crystal & space group & method & result \\
\hline
Fe₂InMn & P4/mmm & GGA-PBEsol & magnetocrystalline anisotropy energy density (positive for an easy axis) -2.197 MJ/m³; local orbital moment on the most magnetic species 0.015 μB; Voigt-Reuss-Hill Poisson ratio ν_VRH 0.322 \\
CoFeIn & I4mm & GGA-PBEsol & magnetocrystalline anisotropy energy density (positive for an easy axis) -0.376 MJ/m³; local orbital moment on the most magnetic species 0.068 μB; Voigt-Reuss-Hill Poisson ratio ν_VRH 0.321; polycrystalline longitudinal elastic wave velocity vl 4.906 km/s; transverse sound velocity vt of the polycrystalline aggregate 2.518 km/s; Debye characteristic temperature from elastic data 350.0 K \\
CdMnZn₂ & I4/mmm & LDA & magnetocrystalline anisotropy energy density (positive for an easy axis) -0.190 MJ/m³; local orbital moment on the most magnetic species 0.029 μB; Voigt-Reuss-Hill Poisson ratio ν_VRH 0.338; polycrystalline longitudinal elastic wave velocity vl 4.317 km/s; transverse sound velocity vt of the polycrystalline aggregate 2.137 km/s; Debye characteristic temperature from elastic data 293.8 K \\
Fe2Mn & P-3m1 & LDA & magnetocrystalline anisotropy energy density (positive for an easy axis) 0.195 MJ/m³; local orbital moment on the most magnetic species 0.043 μB; Voigt-Reuss-Hill Poisson ratio ν_VRH 0.325; polycrystalline longitudinal elastic wave velocity vl 6.571 km/s; transverse sound velocity vt of the polycrystalline aggregate 3.342 km/s; Debye characteristic temperature from elastic data 513.1 K \\